Simulation summary

Crystal & Symmetry & Case & Method & Remark & Result \\
\hline
CdHg$_2$ZnTe$_4$ & P1 & neutral missing Cd atom ($\mathrm{v_{Cd}}$), 32-atom simulation cell & HSE & - & calculated width of the largest electronic gap close to E$_F$ 0.835 eV; calculated gap between the highest occupied and lowest unoccupied levels 0.000 eV \\
RhPdBi$_4$(101) & P4/mmm & film 15.4 angstroms in thickness & HSE12s & - & density of states within about 0.2 eV of the Fermi energy 0.486 states/eV per atom \\
TaVW$_4$Mo$_2$ & P$\bar{4}$m2 & substitutional Zr on the Ta site ($\mathrm{Zr_{Ta}}$), 1 out of 4 & DFT-LDA & - & density of states within about 0.4 eV of the Fermi energy 0.498 states/eV per atom \\
Ti3CuPt2 & P4/mmm & - & r2SCAN+SOC & - & density of states within about 0.4 eV of the Fermi energy 1.073 states/eV per atom \\
CdHg$_2$Se$_2$Te & Cmc2$_1$ & - & HSE & - & electron effective mass 0.04 mₑ \\
CdZn7S6Se2 & Cm & As substituting for S (site 1 of 6), 1 in 12 & r²SCAN & doubtful & calculated width of the largest electronic gap close to E$_F$ 1.543 eV \\
Cd4MgSeTe4 & P1 & - & GGA-PBEsol & - & volume per atom 33 A^3/atom \\
Sr$_6$TaO$_8$ & Fm$\bar{3}$m & substitutional Pb on the Sr site ($\mathrm{Pb_{Sr}}$), 1 out of 12 & PET-OMat-S (machine-learned potential) & - & substitution energy E$_{sub}$ 2.5 eV \\
Ag$_6$Cu(11$\bar{2}$0) & R$\bar{3}$m & film 4.3 angstroms in thickness & PET-MAD-S 1.6 (machine-learned potential) & - & surface energy per unit area 1.2 J m-2 \\
HfZrTi4N6 & Cm & - & AM05 & doubtful: it includes the strain energy of another functional's geometry & enthalpy of formation -1.8 eV/atom \\
Te$_4$O$_4$SeS$_3$ & Cm & - & HSE06+D3 & - & volume per atom 20 A^3/atom \\
AcLaS$_4$(010) & Cm & film 5.2 angstroms in thickness & r²SCAN & - & electron affinity 2.4 eV \\
Hf2Pt9Bi & P4/mmm & neutral Pt vacancy (site 3 of 4), 24-atom cell & r2SCAN+SOC & - & density of states within about 0.4 eV of the Fermi energy 0.399 states/eV per atom \\
YAgAl4Ge2 & R-3m & (11-20) surface, 6.3 Å film & r²SCAN & - & ⟨d$_{NN}$⟩ 2.583 Å; geometric slab thickness excluding atomic radii 4.487 Å; shortest interatomic distance 2.511 Å \\
Mg$_4$IrPtAl$_2$ & P$\bar{6}$m2 & substitutional Ca on the Mg site ($\mathrm{Ca_{Mg}}$) (next to 3 Al, 3 Ir, 4 Mg and 1 Pt), 1 out of 16 & HISS & - & density of states within about 0.4 eV of the Fermi energy 0.354 states/eV per atom \\
GdBiS3 & Cm & - & MACE-MPA-0 (machine-learned potential) & - & elastic Debye temperature θ$_D$ 155.5 K \\